* a-Si3N4 with 4.3×10¹⁴ cm⁻² NH2 and 4.3×10¹⁴ cm⁻² NH versus a-SiO2 with 4.1×10¹⁴ cm⁻² OH, initial uptake of dimethylbis(methylcyclopentadienyl)hafnium with no inhibitor, at 10 Pa precursor: transition-state theory on rev-vdW-DF2//r2SCAN+rVV10 (no better than guessing on published processes) (remark: this method missed its lab check on sticking probabilities; first steps on ideal surfaces, not a film's selectivity; one patch of a glass that a learned potential made; the slab has a lower form; this approach missed its lab check on selectivity) log10 of the uptake rate on Si3N4 over that on SiO2 (150 °C) -9.1, log10 of the uptake rate on Si3N4 over that on SiO2 (250 °C) -7.5, log10 of the uptake rate on Si3N4 over that on SiO2 (350 °C) -6.5